monoclinic AgSi2P3 (space group Cm); SOGGA; Hill shear modulus 39.78 GPa; E_VRH 105.2 GPa; Poisson's ratio (Voigt–Reuss–Hill average) 0.322; vL (polycrystal) 6.340 km/s; transverse sound velocity vt of the polycrystalline aggregate 3.250 km/s; θD from elastic constants 407.0 K
orthorhombic HfAl2Ga (space group F222); DFT-LDA; calculated Eg 0.00 eV
GdInS2 (space group R-3m); GGA-PBEsol; volume 25.0 Å³/atom
monoclinic ordered Sn0.0625Si0.9375 (space group Cm), neutral Sn on the Si site (Sn_Si) (site 4 of 15), supercell of 48 atoms; r²SCAN; average displacement of first-nearest-neighbor atoms away from the defect site 0.171 angstrom; greatest distance moved by any host atom 0.177 angstrom